Simulation summary

| crystal | symmetry | case | functional | (V − V0)/V0 [%] |
|---|---|---|---|---|
| trigonal Sn4PtTe10 | No. 164 | at 2 gigapascals | rev-vdW-DF2 | -3.475 |
| wurtzite cadmium(II) telluride | - | at 0.5 gigapascals | PBE | -1.359 |
| tetragonal K2TiMoO6 | No. 123 | at 15 gigapascals | r2SCAN | -6.959 |
| trigonal ordered Ga0.5Al0.5P | No. 156 | at 1.5 gigapascals | PBE | -1.794 |
| rhombohedral PbSb2O6 (lead metaantimonate) | No. 166 | at 3 gigapascals | PBE | -2.415 |
| trigonal CoNi7Si4 | No. 164 | at 10 gigapascals | PBE | -4.322 |
| tetragonal ScGaAl2N4 | No. 111 | at 15 gigapascals | PBEsol | -6.946 |
| Li6CSe | P-6m2 | at 6 GPa | r2SCAN | -11.25 |
| rhombohedral SnTiN2 | No. 166 | at 10 gigapascals | PBEsol | -5.151 |
| hexagonal ZrReS2Te2 | No. 187 | at 1 gigapascals | r²SCAN+D3(BJ) | -2.693 |
| rhombohedral RuCo3Si8 | No. 166 | at 7.5 gigapascals | PBE | -3.819 |
| hexagonal Co2Ge | P63/mmc | at 10 GPa | r2SCAN | -3.927 |